Calculated properties

| compound | system | theory | remark | log10 of the ratio of the uptake rate on Ru(0001) to that on SiOCH at 150 °C | log10 of the ratio of the uptake rate on Ru(0001) to that on SiOCH at 250 °C | log10 of the ratio of the uptake rate on Ru(0001) to that on SiOCH at 350 °C |
|---|---|---|---|---|---|---|
| bare Ru(0001) versus methylated amorphous SiO2 (a model of SiOCH), with 2.8 Si-CH3 and 1.4 OH per nm² | initial uptake of dicarbonyl(cyclopentadienyl)cobalt with no inhibitor, precursor at 10 Pa | transition-state theory on r2SCAN+rVV10 (no better than guessing on published processes) | this method missed its lab check on sticking probabilities; first steps on ideal surfaces, not a film's selectivity; one patch of a glass that a learned potential made; the slab may have a lower form; this approach missed its lab check on selectivity; uptake on Ru(0001) may be too high | 19.4 | 15.9 | 13.9 |